Computed values

- VWIr2 (P4/mmm), neutral Ir vacancy, 32-atom cell: r2SCAN+SOC N(E) within ~0.4 eV of E<sub>F</sub> 0.748 states/eV per atom